Computed values

cubic Ca3BiI3 (Pm-3m, No. 221)
functional: r2SCAN+rVV10
atomic volume: 36.8 Å^3/atom

tetragonal YPt2Zn2 (I4/mmm, No. 139)
functional: r2SCAN
atomic volume: 18.1 Å^3/atom